Calculated properties

At the r2SCAN + Kubo-Greenwood on PBEsol geometries level, Zn randomly substituted for Al in NiAl (Pm-3m) (mean over directions with stationary atoms, defect-to-lattice-site ratio 25.0:100, or 50% of the aluminum positions) shows a ρ0 of 5.6 micro-ohm cm and a ρ_res/c (c = defect concentration) of 0.22 μΩ cm per % of sites.
According to r2SCAN+rVV10, monolayer CdCl2 on monolayer GaSe (parallel, AbbA CaB stacking) (bottom-up stacking notation, uppercase anions, strained into a commensurate 1×1 cell) (remark: not checked against measurements) has an energy measured from the AbbA BcA stacking sequence of -0.94 meV per unit cell, a distance from the top atomic plane of the lower layer to the bottom atomic plane of the upper layer of 3.158 Å, an electrostatic potential of the top vacuum region relative to the bottom one of 53.5 mV, an interlayer C-mode frequency (rigid-layer approximation) of 14.7 cm-1, an ω_LBM (rigid layers) of 27.9 cm-1 and a net electron gain of the top layer from the bottom layer of -1.48 ×10¹² cm⁻².
According to r²SCAN, (N_O + H) near the a-SiO2/a-InGaZnO4 interface (model 2) (1.5 Å into the a-InGaZnO4 from interface 1) (remark: one site in one model; includes a wider rearrangement of the stack; a lower state of another sort isn't counted; an unsure charge correction; the passivant doesn't stay bonded at the defect; not checked against measurements) has an energy required to remove the H atom to a free neutral atom at fixed defect charge +5 of 3.47 eV.
At the rev-vdW-DF2 level, NH2(ads) → NH(ads) + H(ads) on WSi2(112) (tetragonal, Si termination, N precoverage 7.2 nm⁻²) (A = 1.24 nm²) (remark: the surface itself rearranges) shows a length of the breaking N-H bond in the transition state of 1.43 Å, a TS imaginary mode frequency with a frozen slab (absolute value) of 1408 cm-1, a net Bader charge on the adsorbate in the activated complex of -1.27 e and a ZPE correction to the forward barrier of -0.17 eV.